Computed values

r²SCAN with HSE06 band edges run on Ba2AgSi3 [Fddd], Ba vacancy (VBa), 16g (0.12, 0.12, 0.0) finished: (1-/0) acceptor level above the valence band = 0.01 eV, (1-/0) acceptor level below the conduction band = 0.16 eV, (2-/1-) double acceptor level above the valence band = 0.04 eV, (2-/1-) double acceptor level below the conduction band = 0.13 eV
DFT-HSE06 run on α-SnO [P4/nmm], F on O's site next to In on Sn's site (remark: shallow levels aren't counted) finished: equilibrium charge state over the whole gap = 0 e
r²SCAN with HSE06 band edges run on BaMgAsF [P4/nmm], Nd at the Ba position (NdBa) (remark: further charges may be stable) finished: ZPL (h⁺ capture at q = 0) = 1.96 eV, lattice relaxation energy for hole capture by the 0 charge state = 0.36 eV, mean energy of the phonons coupled to hole capture by a centre of charge 0 = 34 meV, lower limit on the Huang–Rhys factor for hole capture by a center of charge 0 = 10.4, classical activation energy for non-radiative capture of a hole by the defect with charge 0 = 1.82 eV, PL peak position for radiative hole capture by the 0 charge state = 1.61 eV
DFT-r2SCAN run on Sn0.25Y0.75MgCu4 [F-43m], disordered solid solution finished: ΔH_mix = 13.1 meV atom⁻¹, interaction parameter Ω = 0.419 eV per shared site, mass density = 6.86 g/cm³, volume expansion relative to Vegard's rule = 0.3 %
DFT-HSE06 run on Sc2GeO5 [C2/c], (100) surface, ending in O over ScO, GeO, ScO, O, O, ScO, GeO, ScO, O, O and ScO, from the bulk band edges finished: valence band maximum below the vacuum level = 7.65 eV
r²SCAN+rVV10 run on Pb0.121Hg0.879Te [F-43m], disordered solid solution (remark: The cell didn't keep the structure that is given, since its atoms moved up to 1.2 Å from their sites and it was strained by 5%, so its values are those of a distorted form; The semilocal gap was 0.21 eV narrower at other k-points than at the end members' valleys, so the gap is too wide by about that) finished: average Hg–Te bond length = 2.87 Å, average Pb–Te bond length = 3.12 Å
DFT-r2SCAN run on (10-10)-oriented La3AgGeS7 surface [P6_3], S-terminated, with S and La beneath finished: shift of the outer S atoms toward the vacuum, relative to the slab midplane = -0.03 Å
DFT-r2SCAN run on (110)-oriented Ca3BN3 surface [P4/mmm], Ca3BN3-terminated, with Ca3BN3 beneath finished: shift of the outer B atoms toward the vacuum, relative to the slab midplane = 0.00 Å, shift of the outer N atoms toward the vacuum, relative to the slab midplane = -0.06 Å
r²SCAN with HSE06 band edges run on antiperovskite Mg3BiN, native N interstitial (N_{i}) finished: 0–0 transition energy for electron capture starting from charge state 0 = 0.79 eV, reorganisation energy λ for electron capture by a centre of charge 0 = 0.16 eV, mean phonon energy ħω for electron capture at q = 0 = 37 meV, lower bound on the HR factor for electron capture at charge 0 = 4.2, classical barrier height Eb for radiationless electron capture at defect charge 0 = 0.64 eV, PL peak position for radiative electron capture by the 0 charge state = 0.63 eV
r²SCAN+rVV10 run on BaMgP [P4/nmm] finished: E_exf per unit area = 63.9 meV/Å², energy cost per atom of exfoliating a layer = 191 meV atom⁻¹, monolayer density of states at the Fermi level = 1.09 per eV per atom, single-layer work function Φ = 3.23 eV, overall nucleus-to-nucleus thickness of the 2D sheet = 6.14 Å
DFT-r2SCAN run on (10-11)-oriented KAsF6 surface [R-3], terminated by half a plane of K, with F beneath, from the bulk band edges finished: valence band maximum below the vacuum level = 8.23 eV
DFT-r2SCAN run on Hf2InC MAX phase finished: calculated Eg = 0.00 eV; vs observed: band gap = 0 eV (211 MAX phase, a metal, no gap)
r²SCAN with HSE06 band edges run on BeSnAsP [I2_12_12_1], Al at the Be position (AlBe), in the growth limit that most favours this defect finished: formation energy at the VBM for charge state +1 = -0.20 eV, formation energy at the VBM for charge state 0 = 1.15 eV
DFT-HSE06 run on Ti2RhIrAs2 [Pm], Ge on As's site, site 1b at 0.62 0.5 0.38 finished: (1-/0) acceptor level above the valence band = 0.02 eV, (1-/0) acceptor level below the conduction band = 1.71 eV
r²SCAN with HSE06 band edges run on diamond cubic Si [Fd-3m], Pt on Si's site finished: 0–0 transition energy for electron capture starting from charge state +1 = 0.79 eV, reorganisation energy λ for electron capture by a centre of charge +1 = 0.17 eV, mean phonon energy ħω for electron capture at q = +1 = 34 meV, lower bound on the HR factor for electron capture at charge +1 = 5.0, classical barrier height Eb for radiationless electron capture at defect charge +1 = 0.58 eV, PL peak position for radiative electron capture by the +1 charge state = 0.62 eV
DFT-HSE06 run on Tm(OH)2Cl [P21/m], (001) surface, ending in Cl over H, from the bulk band edges (remark: 4f levels left out) finished: valence band maximum below the vacuum level = 8.28 eV